Computed values

## Al2CIn (space group P63/mmc), 6 GPa
hybrid DFT (HSE06) results
density of electronic states g(E) within roughly 0.2 eV on either side of the Fermi level: 0.114 states/eV per atom